Calculated properties

Within GGA-PBEsol, orthorhombic BaGeZr₂O₆ (space group #25) is found to have a V/N of 14.3 A^3/atom.

Within MACE-MPA-0 (machine-learned potential), Pb3ZrTi2O9 (space group P4mm) (+1.5% biaxial strain in the (001) plane) is found to have a strain energy of 2.360 meV/atom and an average in-plane stress (tensile positive) of 1.631 GPa.

Sc3AlN4 (space group Cmmm) was studied in GGA-PBEsol, where its density equals 4.294 g cm⁻³, its mean distance to the closest neighbouring atom equals 2.168 angstrom, its lattice parameter along the a axis equals 6.176 angstrom, its lattice parameter b equals 8.805 angstrom, its lattice constant c equals 3.099 angstrom and its ⟨dNN⟩ (Al site, 6-fold coordination) equals 2.144 angstrom.

Al4SbAs2P (space group P-42m) (on the lattice of Ga4SbAs2P) was studied in revPBE, where its directionally averaged hole effective mass (harmonic mean) equals 0.226 m0.

As measured, GeO2 (P3221) has a band gap of 6.6 eV (hexagonal, quartz type). Within HSE, quartz-type GeO₂ is found to have a calculated band gap of 5.10 eV.

trigonal MoReS₃Se (space group #156) (-0.5% biaxial strain parallel to (0001)) was studied in optB88-vdW, where its mean density of states in a window of roughly ±0.2 eV centred on EF equals 0.391 states/eV per atom.

Within HSE, a 2D sheet of HfSSe (remark: doubtful) is found to have a VBM depth below vacuum of 6.17 eV.

trigonal Zn₄S₃Se (space group #156) (+0.5% biaxial strain parallel to (112̄0)) was studied in Stillinger-Weber (force field), where its V/N equals 20.7 A^3/atom.

Within rSCAN, hexagonal Ta₅VN₆ (space group #174) (remark: doubtful: it includes the strain energy of another functional's geometry) is found to have a formation energy from the elements of -1.34 eV atom⁻¹.

Zr4O7S (space group Pmm2) was studied in GGA-PBEsol (remark: doubtful), where its average electron effective mass equals 0.86 m0.

Within WC, orthorhombic PtNi₃Ge₄ (space group #26) is found to have a mean density of states in a window of roughly ±0.4 eV centred on EF of 0.314 states/eV per atom.

Within LDA (VWN), B2 HfIr (space group #221) (remark: doubtful) is found to have a mean density of states in a window of roughly ±0.2 eV centred on EF of 0.986 states/eV per atom and an avg. Fermi velocity vF of 5.135 10⁵ m/s.